Calculated properties

crystal  functional  remark  H(TS) − ΣH(isolated starting reactants) at 298 K for step 2 of 2 on the singlet path [kJ mol⁻¹]
gas-phase ligand exchange Ir(EtCp)(CO)2 + AlCl3 → IrCl(CO)2 + Al(EtCp)Cl2  PBE0-D3(BJ)//ωB97X-D3(BJ)  not checked against measurements  17.8